DFT results

F_O in amorphous Ga-Zn oxide (Ga:Zn = 5:1), at an O site with original Ga–O bond lengths of 1.79, 1.88 and 1.91 Å / HISS (remark: a learned potential made the glass; not checked against measurements; one site in one model; it settled at another place or with other bonds) / Fermi level, counted upwards from the conduction band minimum, at which the ion takes two electrons and parts into a neutral O vacancy and a distant ion (charge +1): -0.80 eV
bare hexagonal La2O3(0001), C atom (bonded to H, N and C; one of 2 alike) of intact adsorbed pyridine, coverage 0.83 per nm² / HSE06 ΔSCF on r²SCAN+rVV10 geometries (remark: its lab check passed, but had no case like this; a little less sure, as it converged slowly) / C 1s binding energy (referenced to the vacuum level of the adsorbate-free surface, calibrated to one measured line): 291.18 eV
SiH3SiH2SiH2/C54-TiSi2(111) (Si termination, I precoverage 5.9 nm⁻²), A = 1.36 nm² / rev-vdW-DF2 (remark: the surface itself rearranges; an adsorbed state may be short-lived; the layer has a lower arrangement that the search missed) / shortest Si_ads–Si_surf distance: 2.39 Å / closest Si(ads)–Ti(surf) contact: 2.62 Å / closest H(ads)–Ti(surf) contact: 1.81 Å / longest intra-adsorbate Si-H bond length: 1.71 Å / longest Si-Si bond length in the adsorbate: 2.39 Å
wurtzite GaN (P63mc), Zn-Mn pair (ZnGa–MnGa), charge 0, spin 3/2, about Cs symmetry, nucleus: Mn with 4 N at 1.81 to 1.94 Å, part of the defect and with the most spin / r²SCAN on HSE06 geometries (remark: not checked against measurements) / ⁵⁵Mn NQCC (eQV_zz/h): 65.8 MHz
aminated monoclinic HfO2(001) covered with bridging NH2 (3.8 per nm²) and bridging OH (3.8 per nm²), band of the bend of OH bonded to two Hf (the highest in wavenumber of 3 such; one mode per cell) at the reacting site after the step N-H* + HfCl4 → N-HfCl3* + HCl, simulation cell of 1.1 nm² / GGA-PBEsol (remark: such values missed their lab check in r2SCAN+rVV10; the product may have lower forms) / band position (harmonic approximation): 1265 cm^-1
titanium aluminum nitride (TiAlN2) (I41/amd), Cd diffusion by exchange with a vacancy, ordered compound, not a random alloy, X_N–V_N pair (X = migrating atom) / optB86b-vdW on r²SCAN geometries (remark: not checked against measurements; activation energies built on it missed their lab check) / migration energy in the (001) plane: 3.42 eV / upper bound on the migration barrier for three-dimensional diffusion: 3.62 eV
1st intermediate of aq. Ta-O cleavage by H3PO4 (TaO(OH)2-OTaO(OH)2, cluster model for Ta2O5), 1 further explicit water, etchant at 1 mol/L, a path on which the metal first binds the new group; at this point: with the bond whole and a new group other than water on the metal / ωB97M-V/SMD//B3LYP-D4 / Wiberg bond order (WBO) of the tantalum–oxygen bond to the leaving group: 0.70 / intrinsic atomic orbital (IAO) charge on the Ta center: 2.00 e / IAO partial charge of the leaving oxygen atom: -0.82 e
θ-Al2O3, vacancy-Hf pair (VO–HfAl), charge 0, spin 1/2, on the Al site with 6 O at a mean 1.93 Å and the O site with 3 Al at a mean 1.79 Å, about Cs symmetry, nucleus: O with 3 Al at 1.79 to 2.03 Å and 1 Hf at 2.15 Å, 2.15 Å from the atom with the most spin, mean of 2 alike / r²SCAN on HSE06 geometries (remark: in a test radical the isotropic part was over 25% off the all-electron value) / isotropic hyperfine parameter a for ¹⁷O: -3.35 MHz / anisotropic part b of the ¹⁷O hyperfine interaction (A∥ = a_iso + 2b): -2.18 MHz